First-principles data

Within HSE06-D3(BJ)//r2SCAN+rVV10, the reaction Hf(NMe3)* + 4 Cl* → Hf vacancy + HfCl4(NMe3)(g) at a top Hf atom (originally bonded to 4 O and 3 Cl) on HfO2(-111) (monoclinic, chlorinated surface, 9.2 Cl/nm²) (A = 1.31 nm² per surface cell) (remark: not checked against measurements; includes the strain of a crowded layer; may include a rearrangement of the surface) is found to have an etch product desorption energy of 2.05 eV. A Cl atom (bonded to 3 Cu of the surface) of reacted SiMeCl3 (split into CH3Cl2Si (on Cu) and Cl (on Cu)) on clean Cu(111) (coverage 1.14 × 10¹⁴ cm⁻²) was studied in RPBE ΔSCF on r2SCAN+rVV10 geometries (remark: not checked against measurements; other products may be lower), where its core-level Cl 2p3/2 binding-energy shift (relative to Cl bonded to Si in gaseous SiMeCl3, after adding the adsorbate-free surface's work function) equals -3.22 eV. An Os-on-Ga substitution in indium gallium zinc oxide (InGaZnO4) in P2/m, no. 10 (Ga and Zn ordered in rows, charge +2, spin 1/2, about Cs symmetry, nucleus: Os with 5 O at 1.82 to 2.06 Å, part of the defect and with the most spin) was studied in HSE06 (remark: transition-metal guests' couplings missed their lab check; the orbital term is left out, and may be large; the isotropic part lacks core polarization; in a test radical the isotropic part was over 25% off the all-electron value), where its ¹⁸⁹Os anisotropic hyperfine parameter b (A_∥ = a + 2b) equals -83.4 MHz. A free-standing 0.49 nm thick (11-20) film of Co in P63/mmc (4 atomic layers, 300 K, current along [0001]) was studied in RPBE on rescaled PBEsol geometries (remark: not checked against measurements), where its ballistic conductance per unit width G/W equals 6.34 G₀/nm, its ballistic Landauer conductance per cross-sectional area G/A equals 0.976 ×10¹⁵ S/m², its bulk-normalized ballistic conductance per area equals 0.731, its conductivity relative to bulk at the same constant relaxation time equals 0.812 and its percentage of ballistic conductance carried by majority-spin electrons equals 51 %. Within rev-vdW-DF2//r2SCAN+rVV10, the reaction MoO2(acac)2 → MoO2(acac)* + acac* (MoO2(acac)2 = bis(acetylacetonato)dioxomolybdenum) on clean W(110) (slab cell with a surface area of 1.48 nm²) (remark: not checked against measurements; other bonds change too) is found to have a ΔE_rxn (separated reactants → adsorbed products, surface annealed) of -5.64 eV. the reaction MoO(acac)2(OH)* → MoO2(acac)2* + H* on Mo(321) (acac: acetylacetonate) was studied in rev-vdW-DF2, where its breaking O-H bond distance at the TS equals 1.28 Å, its rigid-slab imaginary frequency at the first-order saddle point, given as a positive number equals 1419 cm^-1, its net adsorbate charge at the transition state from Bader analysis equals -3.16 e and its zero-point vibrational energy correction to the forward reaction barrier equals -0.08 eV. An F atom (bonded to Mo, and to Ti of the surface; accepting an H bond from O; one of 3 alike) of intact adsorbed MoF6 on TiN(111) covered by 2/3 ML O + 1/3 ML OH, both on the N sites that continue the bulk lattice (coverage 1.08 × 10¹⁴ cm⁻²) was studied in RPBE ΔSCF on r2SCAN+rVV10 geometries (remark: its lab check passed, but had no case like this; an idealized termination; may be in another magnetic state; a bond of the surface opens), where its Fermi-referenced F 1s XPS binding energy calibrated to a single measured peak equals 684.54 eV. Within B2GP-PLYP-D3(BJ)//ωB97X-D3(BJ), the gas-phase dissociation SiMe(OMe)2 → SiMe(OMe) + OCH3 (remark: not checked against measurements) is found to have a bond cleavage energy at 0 K of 3.37 eV. Within PBEsol on rescaled r2SCAN geometries, a freestanding 0.99-nm-thick (110)-oriented thin film of copper dialuminide (CuAl2) in I4/mcm, no. 140 (atomic layers: 9, termination: Al on both faces, as-cut spacing to next Al layer: 1.35 Å, adsorbate: ordered N on top face, coverage: 4.9 atoms/nm², temperature: 300 K, transport direction: [1-1-1]) (remark: not checked against measurements) is found to have a ballistic conductance per unit width G/W of 6.99 G₀/nm, a ballistic Landauer conductance per cross-sectional area G/A of 0.546 ×10¹⁵ S/m², a bulk-normalized ballistic conductance per area of 0.556, a conductivity relative to bulk at the same constant relaxation time of 0.336 and a ballistic conductance ratio G/G_clean (same crystallographic direction) of 0.564. Within r2SCAN-D4//ωB97X-D3(BJ), the gas-phase dissociative ionization e⁻ + PhCN → Ph + CN⁺ + 2 e⁻ (parent molecule: benzonitrile) is found to have a minimum energy thermochemically required for the reaction at 0 K of 19.49 eV. Within HISS, F on O's site in amorphous In-Ga-Zn oxide (In:Ga:Zn = 1:1:4) (at an O site originally bonded to Ga at 1.82 Å, Zn at 1.89 Å, Zn at 1.92 Å) (remark: a learned potential made the glass; not checked against measurements; one site in one model) is found to have a (+/−) defect level below the bottom of the conduction band of -0.99 eV. A Ta interstitial in tetragonal lead(II) titanate in P4mm, no. 99 was studied in r2SCAN (remark: the guest may have taken a host atom's site; this charge state isn't settled), where its shortest Ta–O bond length, q = +5 equals 1.84 Å, its shortest Ta–O bond length, q = +4 equals 1.84 Å and its shortest Ta–O bond length, q = +2 equals 1.84 Å. Within rev-vdW-DF2, the reaction Zn(C2H5)(acac)* → Zn(acac)* + C2H5* on Ir(111) (acac: acetylacetonate) (remark: this method puts whole depositions too far uphill) is found to have an energy of reaction with all species adsorbed separately of -0.28 eV. gaseous MoCpBr2⁺ (triplet, cation of: dibromo(cyclopentadienyl)molybdenum) was studied in ωB97X-D3(BJ), where its shortest Mo–C bond length (central atom to ligand) equals 2.274 Å, its longest center-to-ligand Mo–C distance equals 2.329 Å, its centre-to-ligand Mo–Br distance equals 2.352 Å, its angle subtended at Mo by two Br atoms equals 117 degrees, its θ_min(Br–Mo–Cp) equals 120 degrees and its largest Br–Mo–Cg angle (Cg = Cp ring centroid) equals 123 degrees. Within ωB97M-V//ωB97X-D3(BJ), the electron-attachment-induced fragmentation of vapor-phase SiCl3(SH) into SiCl2(SH)⁻ and neutral Cl (remark: not checked against measurements) is found to have a minimum energy thermochemically required for the reaction at 0 K of 1.92 eV. The reaction NH2(surface) + HF(g) → F(surface) + NH3(g) on restructured amorphous Si3N4 surface bearing NH2 and NH following exchange of 1.7 NH2 per nm² for fluorine (A = 1.16 nm² per surface cell) was studied in rev-vdW-DF2//r2SCAN+rVV10 (remark: not checked against measurements; its edge-sharing tetrahedra may be unusually reactive; one patch of a glass that a learned potential made), where its mean reaction energy between zero coverage and this coverage equals -0.95 eV and its mean energy change of the reaction on going from 0.9 nm⁻² to this coverage equals -0.89 eV. Within PBE0-D3(BJ)//ωB97X-D3(BJ), the gas-phase ion-pair formation e⁻ + WCl5(OiPr) → WCl4(OiPr)⁺ + Cl⁻ + e⁻ (remark: not checked against measurements) is found to have a minimum energy thermochemically required for the reaction at 0 K of 6.61 eV. an added Ta atom in a-MoN (geometry-optimized from the largest cavities, site average) was studied in r2SCAN (remark: this method missed its lab check; a learned potential made the glass; some hops end in hardly any well; other atoms move most in some hops; single hops understate the barrier to diffusion), where its smallest single-jump activation barrier equals 1.85 eV and its solution energy at the saddle point of the lowest-barrier hop, relative to bulk Ta equals 0.45 eV. An O atom (neighbours Ga at 1.83 Å (which has 3 O), In at 2.22 Å (5 O), In at 2.26 Å (6 O); 3.17 Å from the defect) at an O vacancy (charge +1; the missing O was bonded to 2 Ga and 1 Zn; nearest metals Ga at 1.8 Å, Ga at 1.8 Å, Zn at 2.7 Å, Ga at 3.5 Å and Zn at 3.5 Å) in amorphous In-Ga-Zn oxide (In:Ga:Zn = 2:3:1) was studied in LAK on r2SCAN geometries (remark: not checked against measurements; a learned potential made the glass; this form is never the stable one in HSE06), where its ¹⁷O Fermi contact term equals -35.8 MHz, its ¹⁷O hyperfine tensor eigenvalue closest to zero equals -12.5 MHz, its ¹⁷O hyperfine tensor eigenvalue of second-largest magnitude equals -12.9 MHz and its ¹⁷O hyperfine tensor eigenvalue of greatest magnitude equals -82.0 MHz. Within r2SCAN, regular O site near the interface between amorphous In3GaZn2O8 and amorphous Al2O3 on top of it (3.9 Å into the amorphous In3GaZn2O8 from interface 1, total charge +1, reaction: O-H → H on another O, sought towards the channel's middle) (remark: one path at one site in one model; may include a change elsewhere in the stack; the products have a lower arrangement; only H's modes are counted, with one too many at the saddle; not checked against measurements) is found to have a forward-barrier shift from zero-point motion with hydrogen of -0.008 eV, a zero-point energy correction to the forward activation energy, with deuterium of -0.005 eV, a zero-point energy correction to the reverse barrier for hydrogen of -0.009 eV, a ΔE_ZPE,rev (D) of -0.006 eV, a zero-point energy correction to the reaction energy, with hydrogen of 0.001 eV and a zero-point energy contribution to ΔE of reaction, with deuterium of 0.001 eV. The reaction H(g) → H(surface) on diamond(100)(2×1) + 11.9 H/nm², adsorbed on the bare symmetric-dimer surface (A = 1.01 nm² per surface cell) was studied in r2SCAN+rVV10 (remark: this method missed its lab check on metals; r2SCAN+rVV10's magnetism here may be an artefact), where its mean reaction energy between zero coverage and this coverage equals -4.36 eV. Within HSE06 (partly with r2SCAN force constants) + T-matrix and Boltzmann transport, a Cu interstitial in c-boron nitride (defect charge +1, concentration 1e20 cm⁻³, carrier-phonon scattering not included) (remark: the same calculation in r2SCAN missed its lab check on dopants that give free carriers; the defect's scattering is probably a little low; may not be converged in the phonon mesh; from a small supercell, whose images affect the defect strongly) is found to have a phononic thermal conductivity k_ph at 200 K of 280 W/m-K, a phononic thermal conductivity k_ph at 400 K of 240 W/m-K and a phononic thermal conductivity k_ph at 600 K of 221 W/m-K. Within transition-state theory on optB88-vdW//r2SCAN+rVV10, the reaction MoCl5 → MoCl4* + Cl* at a full inhibitor layer of acetylacetone (enol) (bound by Hacac → C5H7O2* + ½ H2; 2.4 per nm²) on bare Pt(111) (1.67 nm² cell, gas at 10 Pa) (remark: not checked against measurements; a higher saddle may lie on the way; a surface atom is drawn up, over an unknown barrier; an unconfirmed saddle; the inhibitors move aside, over an unknown barrier; with estimated vibrations) is found to have a decadic logarithm of the rate coefficient in s⁻¹ for reaction out of the adsorbed state at 400 °C of -1.2. zinc blende AlN with Mg on 8.33% of the cation sites and Si on 8.33% of the cation sites (stress-free, one quasi-random Al40Mg4Si4N48 cell) was studied in LDA (remark: not checked against measurements), where its lattice parameter a equals 4.348 Å. Within ωB97M-V//r2SCAN+rVV10, the reaction O-[C3H9Si]* + HfCl4 → O-HfCl3* + [C3H9Si]Cl at a full inhibitor layer of (dimethylamino)trimethylsilane (bound by SiMe3(NMe2) + H* → SiC3H9* + C2H7N; 3.9 per nm²) on amorphous Ta2O5 with 4.7 OH per nm² (1.27 nm² cell) (remark: not checked against measurements; a higher saddle may lie on the way; one patch of a glass that a learned potential made; the slab has a lower form) is found to have a TS energy relative to separated reactants of 2.02 eV and a ΔE‡ (from the adsorbed state) of 2.50 eV. Within PBEsol at r2SCAN's lattice, a complex of a Li-on-Ga substitution and a Si-on-Ga substitution in wurtzite gallium mononitride (charge -1, Cs symmetry, local vibrational mode: the highest of 5 found about its light atoms, mainly a stretch of N-Si) (remark: further local modes may be missing) is found to have a harmonic frequency of 853 cm^-1. Within r2SCAN-D4//ωB97X-D3(BJ), the gas-phase dissociation Mg(NEt2)(OH) → Mg(NEt2) + OH (remark: not checked against measurements) is found to have a bond cleavage energy at 0 K of 4.53 eV. A C atom (in a molecule with no bond to the surface; bonded to O and Ru; one of 2 alike) of intact adsorbed RuCpEt(CO)2 on amorphous SiO2 with 4.1 OH groups/nm² (coverage 0.69 × 10¹⁴ cm⁻²) was studied in r2SCAN+rVV10 (remark: one small patch, and a learned potential made the glass; the surface is metastable, as it has a lower form), where its bond distance R(C–O) equals 1.15 Å, its bond distance R(C–Ru) equals 1.86 Å and its height z (z = 0 at the top heavy atom of the adsorbate-free surface) equals -1.8 Å. Within r2SCAN, Ga2O3 in C2/m (β-gallia-type structure, axes b < c < a, β = 104°, in shear on (001) along [010], other stresses relaxed) is found to have a relative volume change at 14% shear strain of 3.4 %. Within ωB97M-V//ωB97X-D3(BJ), gaseous WHF4 (name: tetrafluorohydridotungsten) is found to have an energy of the optimised cation relative to the vertically ionised molecule of -0.67 eV and an anion energy change on optimisation from the neutral molecule's geometry of -0.72 eV. The reaction Hf(C2H5)2* + F* + Zn(C2H5)2(g) → Hf(C2H5)3* + ZnF(C2H5)(g) at a top Hf atom (originally bonded to 6 F) on amorphous HfF4 (A = 1.39 nm² per surface cell) was studied in ωB97M-V//r2SCAN+rVV10 (remark: not checked against measurements; one site of one small amorphous model), where its reaction energy ΔE for taking up the ligand equals 1.58 eV. CH3C(O)CHC(CH2)O_ads → CH3C(O)CHCCH2_ads + O_ads on silicon-terminated NiSi2(111) was studied in r2SCAN+rVV10//rev-vdW-DF2 (remark: the same calculation in rev-vdW-DF2 missed its lab check; the surface itself rearranges), where its transition-state energy relative to the adsorbed reactant equals 0.73 eV.